Simulation summary

Task: estimate the harmonic transition-state theory on optB88-vdW//rev-vdW-DF2 result for the reaction cyclo[CH(SiCl2)CHCHCHCH]* → (Cp)* + SiCl2* on Sc/Si-terminated ScSi(010) (axes c < a < b) (remark: the same calculation in rev-vdW-DF2 missed its lab check on barriers; the saddle is mainly another motion than the bond's breaking; further bonds break past the saddle).
Answer: common logarithm of the rate constant of the back reaction in s⁻¹ per site, at 300 °C and unit coverages -1.9

Q: What does HSE06 give for a Si dangling bond (backed by two Si and one Ge, a centre of the Pb family) near the interface of SiO2 on Si0.75Ge0.25(001) strained to Si (0.9 Å into the Si0.75Ge0.25 from interface 1, total charge 0, reaction: Si-H + H2O → Si-OH + H2) (remark: one path at one site in one model; an end point may not be fully relaxed; not checked against measurements)?
A: The TS energy vs. isolated neutral passivated site + H2O(g) is 1.65 eV and the ΔE of the final state (reference: passivated site alone at q = 0 and free H2O) is -0.14 eV.

Task: estimate the detailed balance with unit sticking on r2SCAN+rVV10//rev-vdW-DF2 result for adsorbed CO on Al-terminated RuAl(100) (remark: the same calculation in rev-vdW-DF2 missed its lab check on binding energies).
Answer: log10 of the rate constant for desorption in s⁻¹ at 200 °C 6.7, log10 of the rate constant for desorption in s⁻¹ at 300 °C 8.2 and log10 of the rate constant for desorption in s⁻¹ at 400 °C 9.1

Q: What does PBE0-D3(BJ)//ωB97X-D3(BJ) give for the electron-induced cleavage of a free ZrCl(OH)3 molecule into neutral ZrCl(OH)2, the OH⁺ fragment ion and 2 outgoing electrons (remark: not checked against measurements)?
A: The 0 K thermochemical limit for the reaction is 18.19 eV.

Task: estimate the ωB97M-V//r2SCAN+rVV10 result for the etch step *GaCl2 + *N + HF(g) + H2O(g) → *GaCl2-F + *N-H + H2O(g) (HF splitting its H-F bond over GaCl2 and N, with H2O as the proton's relay) on GaN(0001), with three Cl for every four top Ga atoms (A = 1.05 nm² per surface cell) (remark: not checked against measurements; a higher saddle may lie on the way; other bonds change too; the polar slab has an unscreened field; the product isn't quite the equation's; the saddle covers only a later part of the step; the saddle covers only part of the step).
Answer: ETS − E_products(ads) 1.43 eV

Q: What does r2SCAN give for an O atom (bonded to 3 In and 1 Ga; 2.55 Å from the defect) at interstitial H (charge +1; as a hydroxyl; nearest metals In at 2.4 Å, Zn at 2.5 Å, Zn at 2.6 Å, In at 2.6 Å and Ga at 2.7 Å) in amorphous InGaZnO4 (a-InGaZnO4) (remark: such values missed their lab check; a learned potential made the glass)?
A: The C_Q(¹⁷O) is 3.67 MHz and the quadrupolar asymmetry is 0.17.

Task: estimate the PBEsol result for B substituting for Si at the coincidence interface of C54 TiSi2(001) with Ti-terminated TiN(111) (1 solute atom/1.38 nm², supercell matching 7:19 surface cells, rotation θ = 4.2°, ε(TiN) = -3.1%, -3.6%, with a < b < c) (remark: the same calculation in r2SCAN missed its lab check; an idealized interface, with no sites tried inside the TiN; the host has moments that may be an artifact; the interface was relaxed in a higher electronic state; the conductor would break within itself first).
Answer: Rice-Wang change in cleavage work per impurity atom (negative when embrittling), impurity left on the TiSi2 side of the cleaved interface -0.72 eV

Task: estimate the r2SCAN result for Ti on the Si site at the (110) twin boundary in MnP-type NiSi (solute on the Si site 1.0 Å away from the interface plane, boundary area of 0.68 nm² per solute atom) (remark: not checked against measurements).
Answer: segregation energy relative to a substitutional site in bulk NiSi (negative = favorable segregation) -0.01 eV

Q: What does HSE06 give for V_O near the a-HfO2/a-In3GaZn2O8 interface (3-coordinated site (all Hf) in amorphous HfO2, 4.4 Å away from interface 1) (remark: one site in one model; one charge is only metastable; the glass itself may hold the carrier; this method missed its lab check)?
A: The unrelaxed trap level (0 → +1, initial-state geometry) above the valence band top of amorphous In3GaZn2O8 is 2.15 eV, the E_relax after vertical transition (0 → +1) is 0.94 eV and the total mass-weighted displacement, +1/0 is 5.4 amu^½ Å.

Task: estimate the r2SCAN+rVV10 result for Ir(111) + 5.2 H/nm² (adsorbed on the bare surface) (A = 0.76 nm² per surface cell) (remark: this method missed its lab check on level shifts).
Answer: work function Φ 5.58 eV and ΔWF vs. unmodified surface -0.07 eV

Q: What does r2SCAN-D4//ωB97X-D3(BJ) give for the gas-phase DEA reaction Si(SiH3)F3 + e⁻ → Si(SiH3)F2 + F⁻ (remark: not checked against measurements)?
A: The 0 K thermochemical limit for the reaction is 3.40 eV.

Task: estimate the PBE0-D3(BJ)/SMD//B3LYP-D4 with 12 explicit outer waters result for the aqueous half-reaction [Sn(C2O4)(OH)2(H2O)2] + 2 e⁻ ⇌ [Sn(C2O4)(OH)2]²⁻ + 2 H2O (ligand, in any protonation state: oxalate) (remark: the method's mean absolute error on like measurements is 0.19 V).
Answer: standard potential E° vs. SHE -0.10 V

Task: estimate the harmonic transition-state theory on rev-vdW-DF2 result for the reaction C6H6* → cyclo[CCHCHCHCHCH]* + H* on Al-terminated γ-TiAl(110) (remark: this method missed its lab check on barriers).
Answer: log10 k_fwd (s⁻¹) at 200 °C -0.4, log10 k_fwd (s⁻¹) at 300 °C 1.9, log10 k_fwd (s⁻¹) at 400 °C 3.4, common logarithm of the rate constant of the back reaction in s⁻¹ per site, at 300 °C and unit coverages 3.3 and log10 of the probability of reaction per surface impingement from the gas at 300 °C -9.3

Q: What does B2GP-PLYP-D3(BJ)//ωB97X-D3(BJ) give for cleavage of the ZrClBr2–Br bond in gas-phase ZrClBr3 (remark: not checked against measurements)?
A: The bond dissociation energy (BDE) at 0 K is 4.32 eV.

Task: estimate the rev-vdW-DF2//r2SCAN+rVV10 result for the reaction SiH2Cl2(g) → SiHCl2* + H* (dissociative adsorption; SiHCl2 goes to the C atom and H to the Si atom) at the two atoms of one dimer (bare Si and bare C) on 2×1-reconstructed clean Si(001) (lateral cell area of 2.36 nm²) (remark: not checked against measurements).
Answer: E_ads of the unreacted molecule (negative = bound) -0.52 eV and reaction energy ΔE, separated reactants → product -2.43 eV

Task: estimate the r2SCAN+rVV10 result for oxygen-deficient Ga-doped rutile TiO2 (2 Ti-site Ga and 1 O vacancy in 24 f.u.) (lowest arrangement found, stress-free, space group Amm2) (remark: not checked against measurements).
Answer: average Ti bond length 1.949 Å, length of the shortest bond to any titanium atom 1.752 Å, effective number of neighbours coordinating titanium 5.9, maximum Ti displacement from the ideal position 0.32 Å, average Ga bond length 1.916 Å and length of the shortest bond to any gallium atom 1.858 Å

Q: What does rev-vdW-DF2 give for Mo(CH3C(CH2)(CH3)N)((CH3)3CN) adsorbed on Mo(321)?
A: The shortest Mo(adsorbate)–Mo(surface) bond length is 2.42 Å, the nearest surface Mo distance from adsorbate C is 2.28 Å, the nearest surface Mo distance from adsorbate H is 2.16 Å, the nearest surface Mo distance from adsorbate N is 2.10 Å, the max. C-C bond length (adsorbate) is 1.55 Å and the d_max(Mo-N) within the adsorbate is 2.06 Å.

Q: What does PBEsol give for diffusion of O-site F via O vacancies in hexagonal lanthanum oxide (path: the lowest for long-range travel within one plane, charge +3) (remark: the pair may not be bound; a rival form or path lies close; not checked against measurements)?
A: The ΔVm (> 0 if the migration barrier rises under compression) is 4.4 Å³, the strain derivative of the migration barrier for biaxial strain in the (001) plane (tensile positive) is -52 meV/%, the minimum strain derivative of the migration barrier over orientations, uniaxial stress along [100] (tensile strain positive) is -24 meV/% and the max. dE_m/dε over orientations (uniaxial stress ∥ [100], tensile ε > 0) is -1 meV/%.

Q: What does PBE0-D3(BJ)//ωB97X-D3(BJ) give for the gas-phase DEA reaction SiF3(OCH2CF3) + e⁻ → SiF2(OCH2CF3) + F⁻ (remark: not checked against measurements)?
A: The 0 K thermochemical limit for the reaction is 3.50 eV.

Q: What does ωB97M-V//ωB97X-D3(BJ) give for the gas-phase dissociation InMe(NiPr2)⁺ → In(NiPr2)⁺ + CH3 (remark: not checked against measurements)?
A: The dissociation energy D_0 is 1.92 eV.

Task: estimate the PBEsol result for anatase TiO2 co-doped with 1 La on Ti and 1 Cl on O sites per 8 formula units (minimum-energy configuration among those tried, stress σ = 0, SG Cm, ideal anatase axes a ≤ b) (remark: not checked against measurements; the anatase cell is partly reconstructed; its symmetry isn't settled; includes local shifts around the defects).
Answer: mean Ti polar displacement ⟨ua⟩ 0.000 Å, b component of the average Ti polar displacement 0.129 Å, average Ti polar off-centering along c 0.076 Å and ionic polarization calculated from formal charges 24.0 μC cm⁻²

Q: What does optB88-vdW//rev-vdW-DF2 give for CH3CH2CH2CH3_ads → CH3CH2CH2CH2_ads + H_ads on silicon-terminated NbSi2(10-12) (remark: not checked against measurements)?
A: The ΔE of reaction with adsorbates at infinite separation is -0.24 eV.

Q: What does PBEsol ΔSCF on HSE06 geometries give for an O atom (bonded to 1 Si at 1.58 Å and 1 Ga at 1.81 Å with an angle of 133°; 2.9 Å from the defect's centre; 3.2 Å into the amorphous SiO2 from the interface at the N face (000-1) of GaN) at interstitial H (charge -1; 4.0 Å into the amorphous SiO2 from the interface at the N face (000-1) of GaN) in a stack of GaN capped with SiO2 on its polar surfaces (remark: atoms' shifts narrowly missed their lab check; one small model of the interface; atoms move off their sites)?
A: The final-state component of the O 1s CLS vs. the same atom in the defect-free cell is 0.15 eV.

Q: What does rev-vdW-DF2//r2SCAN+rVV10 give for the reaction N-H* + HfCp(NMe2)3 → N-Hf(C5H5)(NMe2)2* + HNMe2 (HfCp(NMe2)3 = (cyclopentadienyl)tris(dimethylamido)hafnium) at a full inhibitor layer of benzotriazole (bound by benzotriazole + NH2* → C6H4N3* + NH3; 3.4 per nm²), less one molecule per cell, on a-Si3N4 surface bearing 4.3 NH2 groups and 4.3 NH groups per nm² (slab cell with a surface area of 1.16 nm²) (remark: not checked against measurements; its edge-sharing tetrahedra may be unusually reactive; one patch of a glass that a learned potential made; the slab has a lower form)?
A: The energy of the transition state with respect to the separated reactants is 0.89 eV, the barrier height measured from the adsorbed state is 1.70 eV, the shift of the transition-state energy by the inhibitor, inhibited less uninhibited surface, each at its best site is 1.19 eV, the ΔEr for forming the adsorbed products from the non-interacting reactants is 0.83 eV and the overall energy change of reaction from isolated reactants to isolated products is 0.56 eV.